amorphous InGaZnO4, O atom (of a hydroxyl; neighbours Zn at 2.04 Å (which has 4 O), In at 2.29 Å (6 O), In at 2.45 Å (6 O); H at 0.986 Å; 0.99 Å from the defect) at interstitial H (charge -1; as a hydroxyl; nearest metals Zn at 2.4 Å, Ga at 2.7 Å, In at 2.8 Å, In at 2.9 Å and Zn at 3.3 Å) | r2SCAN meta-GGA (remark: such values missed their lab check; a learned potential made the glass; metals trap two of the electrons, and in HSE06 such forms are almost never as stable as charge +1; includes a lasting rearrangement of the glass; the sign means little, as η is near 1) | ¹⁷O quadrupole coupling constant (C_Q): 4.57 MHz | ηQ: 0.92